Calculated properties

With r²SCAN, we obtain for the (100) surface of HfNi4P2 (P42/mnm) (ending in half a plane of Hf over Ni) a work function Φ of 4.2 eV. With HSE06, we obtain for the O_i–O_i center in m-HfO2 (remark: O_i–O_i(-4) may not be converged) a pairing energy (Fermi energy at mid-gap, > 0 is attractive) of -0.47 eV and a pairing energy (Fermi energy at the conduction band edge, > 0 is attractive) of -0.47 eV.